[CHGNet 0.3.0 (machine-learned potential)] SiC (silicon carbide) [P3m1]: structural energy difference relative to the P63mc form = 0.13 meV/atom